{"formula": "Cd3BeS4", "sg": "I-42m", "xc": "HSE06", "formation enthalpy [eV atom⁻¹]": -0.8}
{"formula": "Sb12SiO20", "sg": "I-4", "xc": "HSE06", "formation enthalpy [eV atom⁻¹]": -1.4}